According to r2SCAN+rVV10, rock salt scandium monoantimonide has an electrons per atom (filled shells, Sc 3d) of 1.8, a band centre from the Fermi level (filled shells, Sc 3d) of -2.21 eV, an electrons per atom (filled shells, Sb 5s) of 1.6, a band centre from the Fermi level (filled shells, Sb 5s) of -9.36 eV, an electrons per atom (filled shells, Sb 5p) of 4.0 and a band centre from the Fermi level (filled shells, Sb 5p) of -2.53 eV.